Simulation summary

According to rev-vdW-DF2, a hafnium-for-antimony substitution in ordered BiSbS0.5Te2.5 [P-1] (on 1 of 6 sublattice sites) (remark: doubtful: it includes the strain energy of another functional's geometry) has a substitutional energy of -2.14 eV. At the PBEsol level, Ra substituting for Rb in RbHS [R3m] (1 in 12) (remark: doubtful) shows a substitutional energy of 0.33 eV. At the rev-vdW-DF2 level, W substituting for Mo (next to 2 Mo, 6 Si and 4 Ta) in TiMo2TaSi4 [Pmm2] (1 in 8) shows a substitutional energy of 0.41 eV. According to PBEsol, a rhenium-for-manganese substitution in MnZnGa2 [P4/mmm] (on 1 of 8 sublattice sites) has a substitutional energy of 1.02 eV. According to r2SCAN, Be substituting for Si in Fe5B2Si [I4/mcm] (1 in 4) has a substitutional energy of 0.31 eV. According to r2SCAN, Cr substituting for Al in Mn2AlB2 MAB phase [Cmmm] (1 in 5) has a substitutional energy of 0.84 eV. At the PBEsol level, an iron-for-nickel substitution in V2NiSi2 [C2/m] (on 1 of 6 sublattice sites) shows a substitutional energy of 0.57 eV. At the GAM level, an aluminum-for-germanium substitution in BaAu2GeTe4 [I222] (on 1 of 4 sublattice sites) (remark: doubtful: it includes the strain energy of another functional's geometry) shows a substitutional energy of 0.93 eV. At the PBEsol level, an iron-for-cobalt substitution in L12 VCo3 (on 1 of 24 sublattice sites) shows a substitutional energy of 0.17 eV. At the r2SCAN+rVV10 level, a cobalt-for-copper substitution (site 1 of 4) in Mg3ZrCu8 [P3m1] (on 1 of 24 sublattice sites) (remark: doubtful: it includes the strain energy of another functional's geometry) shows a substitutional energy of 0.67 eV. According to HSE06, Pb substituting for In in SrInB2O6 [R-3] (1 in 4) has a substitutional energy of 0.05 eV. At the PBEsol level, a tin-for-indium substitution in Hf3Rh2In3 [P31m] (on 1 of 18 sublattice sites) shows a substitutional energy of -0.27 eV. According to r2SCAN, a mercury-for-aluminum substitution in In2CrAlO6 [R3] (on 1 of 4 sublattice sites) has a substitutional energy of 8.94 eV. At the PBEsol level, an indium-for-thallium substitution in YbPdTl [P31m] (on 1 of 9 sublattice sites) shows a substitutional energy of -0.39 eV. At the r2SCAN+rVV10 level, a mercury-for-indium substitution in In6Ga2PtO8 [Fm-3m] (on 1 of 12 sublattice sites) (remark: doubtful: it includes the strain energy of another functional's geometry) shows a substitutional energy of 3.14 eV. According to r2SCAN+SOC, Sb substituting for Al in Al [I4/mmm] (1 in 36) has a substitutional energy of 1.28 eV. According to optB88-vdW, Al substituting for Sn in MgLaSn [P63/mmc] (1 in 12) (remark: doubtful: it includes the strain energy of another functional's geometry) has a substitutional energy of 1.00 eV. At the SevenNet-l3i5 (machine-learned potential) level, an oxygen-for-nitrogen substitution in Ta2CN [Cmc2_1] (on 1 of 8 sublattice sites) shows a substitutional energy of -1.04 eV. According to TM, Hg substituting for Ga in Zr2Pt2GaAl [P-6m2] (1 in 6) (remark: doubtful: it includes the strain energy of another functional's geometry) has a substitutional energy of 1.22 eV. According to PET-OMat-S (machine-learned potential), Au substituting for Cu in TiAgCu4 [F-43m] (1 in 16) has a substitutional energy of -0.04 eV. According to HSE06, Ni substituting for Ge in hexagonal-diamond Ge [P63/mmc] (1 in 48) (remark: doubtful) has a substitutional energy of 1.46 eV. According to r2SCAN, a zinc-for-silicon substitution in chalcopyrite MgSiAs2 (on 1 of 10 sublattice sites) has a substitutional energy of 1.60 eV. At the optB88-vdW level, an aluminum-for-lead substitution in PbSi3 [P-4m2] (on 1 of 8 sublattice sites) shows a substitutional energy of -0.96 eV. According to PBEsol, Sc substituting for Ti in Heusler TiCo2Al [Fm-3m] (1 in 8) has a substitutional energy of 0.39 eV.